First-principles data

[PBEsol] monoclinic La1 S4 Tl2 Y1 (No. 10), As_S (next to 2 La, 3 Tl and 1 Y), 1 in every 16 substituted (remark: doubtful: the moment doesn't fit the electron count, so bands are partly filled on this k-mesh): total spin moment ms of the cell = 0.664 μB, max. atomic spin moment ms = 0.182 μB
[r2SCAN] rhombohedral Al5 Mo1 (No. 167), Ga_Al (next to 9 Al and 3 Mo), 1 in every 40 substituted: a-axis length = 4.908 Å, c = 26.17 Å, avg. dopant–NN distance (12 neighbors) = 2.788 Å, relative change in mean atomic volume = 0.025 %